First-principles data

Task: estimate the DFT-r2SCAN result for tetragonal Cs2RbTlCu4Ge4Se12 (210) [No. 103].
Answer: surface energy 0.18 J/m²

Q: What does DFT-r2SCAN give for chalcopyrite-type LiPN2 (001) (remark: may be polar)?
A: The surface energy is 2.61 J/m².

Q: What does r2SCAN+rVV10 give for 4H-aluminum nitride (10-10)?
A: The surface energy is 2.99 J/m².

Task: estimate the DFT-r2SCAN result for the (20-1) face of monoclinic AgCuF5 (silver copper fluoride) [No. 15].
Answer: surface energy 0.58 J/m²

Task: estimate the DFT-r2SCAN result for hexagonal Y-Mn-Co compound YMnCo4 (10-12) [No. 186].
Answer: surface energy 1.94 J/m²

Task: estimate the r2SCAN+rVV10 result for rhombohedral TlNbI3Br3 (11-20) [No. 146].
Answer: surface energy 0.17 J/m²

Task: estimate the DFT-r2SCAN result for the (0001) surface of KNbTe2 [P63/mmc] (remark: may be polar).
Answer: surface energy 0.74 J/m²

Task: estimate the DFT-r2SCAN result for hexagonal Na2LiTaNb2O6 (0001) [No. 187].
Answer: surface energy 0.88 J/m²

Task: estimate the DFT-r2SCAN result for hexagonal Ba-Mg-Zn compound BaMgZn4 (11-20) [No. 191].
Answer: surface energy 0.78 J/m²

Q: What does DFT-r2SCAN give for monoclinic MoB2O6 (11-1) [No. 5]?
A: The surface energy is 0.26 J/m².

Task: estimate the DFT-r2SCAN result for the (101) surface of HfWRe2N6 [C2221] (remark: perhaps lowered by a distortion).
Answer: surface energy 2.50 J/m²

Q: What does DFT-r2SCAN give for the (0001) surface of AlNb3O6 [P6322] (remark: may be polar)?
A: The surface energy is 1.69 J/m².